formula; space group; measured; theory; remark; result
beta-cristobalite SiO2; I-42d; a = 5.07, c = 7.17 Å (β-cristobalite); PBEsol; doubtful; a-axis lattice constant 4.967 Å
TiAgGa2; I-4m2, no. 119; -; r2SCAN; -; bulk modulus B_0 110 GPa